Simulation summary

orthorhombic Ni2GeTi [Pmmn] by PBEsol -> formation energy -0.5 eV per atom
MgSiAs2O8 [Amm2], -2% uniaxial strain along [010] by r2SCAN -> theoretical band gap 3.0 eV
orthorhombic AsNbO4 [Pmn21], uniaxial [001] strain of +2.4%, laterally clamped by PBE+D3(BJ) -> energy relative to the unstrained cell 0.699 meV/atom, uniaxial stress, positive in tension 0.953 GPa
hexagonal Sn3As4 [P63/m] by LAK (remark: doubtful: it includes the strain energy of another functional's geometry) -> formation energy 0.2 eV per atom
SrSnO3 [P3m1] by PBEsol -> formation energy -2.0 eV per atom
trigonal Co2Ni [P-3m1] by LDA -> volume 10 Å³ per atom
monoclinic HfZrBr4Cl4 [P2] by PBE+D3(BJ) -> volume 30 Å³ per atom
rhombohedral Y2ScGaN4 [R3m] by MACE-MPA-0 (machine-learned potential) -> formation energy -1.3 eV per atom
Sn4S2SeTe [I-4m2] by r2SCAN -> density 5.662 g/cm³, mean distance to the nearest neighbour 2.905 Å, lattice constant a 6.043 Å, lattice constant c 11.97 Å, mean distance from the Sn site to its 6 nearest neighbours 3.014 Å
tetragonal Cr2Cu2C [P4/mmm] by LDA (remark: not the ground state; doubtful) -> density of states within about 0.2 eV of the Fermi level 0.587 states/eV per atom, spin polarisation near the Fermi level -20.95 %, largest spin moment on one atom 3.118 μB
monoclinic Ge3Sb2Se3Te3 [C2/m] by PBEsol -> density of states within about 0.4 eV of the Fermi level 0.268 states/eV per atom
anatase titanium(IV) oxide [I41/amd], -1.2% [001] uniaxial strain by PET-MAD-S 1.6 (machine-learned potential) -> lowest optical phonon at the zone centre (negative if imaginary) 116.4 cm⁻¹
monoclinic V2O4Se [C2/m], under an applied pressure of 6 GPa by PBEsol -> volume 17 Å³ per atom
tetragonal ScTaFe3Pt3 [P-4m2] by PET-OMat-S (machine-learned potential) -> lowest optical phonon at the zone centre (negative if imaginary) 81.67 cm⁻¹
orthorhombic TiV2NbO8 [Cmm2] by PET-OMat-S (machine-learned potential) -> volume 11 Å³ per atom
tetragonal PbCdPF [P4/nmm] by r²SCAN+rVV10+SOC (remark: doubtful) -> mean electron effective mass 0.30 electron masses
W2Mo2S7Se [Pm] by r²SCAN+D3(BJ) -> shortest distance from S to its first shell of neighbours 2.395 Å, longest distance from S to its first shell of neighbours 2.414 Å
monoclinic Cd4S3Se [Pm] by PET-OMat-S (machine-learned potential) -> volume 27 Å³ per atom
cubic Ta3Mg [Pm-3n] by r2SCAN (remark: without LO-TO splitting) -> highest zone-center phonon frequency 322 cm⁻¹
monoclinic RuCo5Ni [Cm], -2.4% [010] uniaxial strain by PBE -> lattice constant a 8.397 Å, lattice constant b 2.468 Å, lattice constant c 7.660 Å, density 9.565 g/cm³, mean distance to the nearest neighbour 2.468 Å, shortest distance from Ni to its first shell of neighbours 2.468 Å
trigonal HfSiC2 [P3m1] by PBEsol -> formation energy -0.1 eV per atom
monoclinic Cu2Ge2Se2TeS [Pm] by rVV10 -> volume 21 Å³ per atom
tetragonal Zr3Si [P42/n], lattice parameters set to Ta3Si values by r2SCAN -> density of states within about 0.4 eV of the Fermi level 0.761 states/eV per atom
monoclinic Cd6SSe2Te3 [Cm], -2.25% equibiaxial strain in (001), other strain components zero by PET-OMAD-S (machine-learned potential) -> energy relative to the unstrained cell 10.30 meV/atom, mean in-plane stress, positive in tension -2.522 GPa
TaMoC2 [P-3m1] by PBE -> density of states within about 0.2 eV of the Fermi level 0.576 states/eV per atom, mean Fermi velocity 3.851 10⁵ m/s, shear modulus (Hill average) 190.8 GPa, Young's modulus (Hill average) 477.6 GPa, elastic constant C11 515.0 GPa, elastic constant C12 141.2 GPa
cubic PbLi2Sn [Fm-3m] by LDA -> volume 20 Å³ per atom
rhombohedral PbGa2ZrO6 [R32] by r2SCAN -> theoretical band gap 2.2 eV
trigonal HfCrSb2 [P-3m1], -1% isotropic strain within the (0001) plane by PBEsol -> density of states within about 0.4 eV of the Fermi level 0.545 states/eV per atom, largest spin moment on one atom 2.792 μB, energy relative to the unstrained cell 1.149 meV/atom, mean in-plane stress, positive in tension -0.948 GPa
cubic cadmium difluoride by rev-vdW-DF2 -> lowest optical phonon at the zone centre (negative if imaginary) 192.8 cm⁻¹
rhombohedral NaLiTa2O6 [R3] by MACE-MPA-0 (machine-learned potential) (remark: without LO-TO splitting) -> highest zone-center phonon frequency 792 cm⁻¹
tetragonal Mn3Co3GaSn [P4mm] by PBEsol -> volume 12 Å³ per atom
hexagonal VNbSe4 [P-6m2], lattice parameters set to VNbS4 values by PBE+D3(BJ) -> density of states within about 0.2 eV of the Fermi level 0.679 states/eV per atom, spin polarisation near the Fermi level -18.38 %, largest spin moment on one atom 0.724 μB